Computed values

WRh5Pt6 in No. 71
functional: r2SCAN
imaginary part of the interband dielectric function at 3 eV: 17
imaginary part of the interband dielectric function at 5 eV: 5.6

Ru3IrO8 in Immm
functional: r2SCAN
imaginary part of the interband dielectric function at 0.5 eV: 32
imaginary part of the interband dielectric function at 0.75 eV: 28
imaginary part of the interband dielectric function at 1 eV: 20
imaginary part of the interband dielectric function at 1.25 eV: 19
imaginary part of the interband dielectric function at 1.5 eV: 15
imaginary part of the interband dielectric function at 2 eV: 7.0